| compound | space group | case | theory | density [g/cm³] | mean distance to the nearest neighbour [Å] | lattice constant a [Å] | lattice constant b [Å] | lattice constant c [Å] |
|---|---|---|---|---|---|---|---|---|
| TaNb2Si6 (tantalum niobium silicide) | No. 24 | I212121 order with 67% unlike pairs | r²SCAN | 6.808 | 2.571 | 4.788 | 8.297 | 13.15 |